Sc2AgTiN4 (P-6m2), biaxially strained by -1.5% in the (0001) plane by DFT (PBEsol) -> density of states within about 0.2 eV of the Fermi level 0.152 states/eV per atom, energy relative to the unstrained cell 6.586 meV/atom, mean in-plane stress, positive in tension -5.458 GPa
rutile hafnium oxide (P4<sub>2</sub>/mnm) by DFT (PBE) -> lattice constant a 4.876 Å, lattice constant c 3.240 Å, density 9.075 g/cm³, mean distance to the nearest neighbour 2.104 Å, shortest distance from O to its first shell of neighbours 2.104 Å, longest distance from O to its first shell of neighbours 2.106 Å [expt.: HfO2 (tetragonal, P42/nmc): density 10 g/cm³ (high-temperature form)]